DFT results

## Ti2MnIr2AuGa2 (space group Pmm2)
r2SCAN meta-GGA results
plasma frequency: 2.07 eV
rms Fermi velocity: 3.37 ×10⁵ m/s
resistivity times mean free path: 39.9 ×10⁻¹⁶ Ω m²
lowest plasma frequency: 1.37 eV
highest plasma frequency: 2.69 eV
resistivity times mean free path along best axis: 23.4 ×10⁻¹⁶ Ω m²

## Fe2Si2Sr (space group Fddd)
r2SCAN meta-GGA results
plasma frequency: 1.52 eV
rms Fermi velocity: 1.93 ×10⁵ m/s
resistivity times mean free path: 43.4 ×10⁻¹⁶ Ω m²
lowest plasma frequency: 1.00 eV
highest plasma frequency: 1.95 eV
resistivity times mean free path along best axis: 27.3 ×10⁻¹⁶ Ω m²

## AlIn4Mg2Sr (space group R-3m)
r2SCAN meta-GGA results
plasma frequency: 5.58 eV
rms Fermi velocity: 9.15 ×10⁵ m/s
resistivity times mean free path: 15.5 ×10⁻¹⁶ Ω m²
lowest plasma frequency: 2.93 eV
highest plasma frequency: 6.51 eV
resistivity times mean free path along best axis: 11.8 ×10⁻¹⁶ Ω m²

## Ag2Ca3Ge4 (space group C2/m)
r2SCAN meta-GGA results
plasma frequency: 3.25 eV
rms Fermi velocity: 4.89 ×10⁵ m/s
resistivity times mean free path: 24.1 ×10⁻¹⁶ Ω m²
lowest plasma frequency: 2.04 eV
highest plasma frequency: 4.03 eV
resistivity times mean free path along best axis: 16.6 ×10⁻¹⁶ Ω m²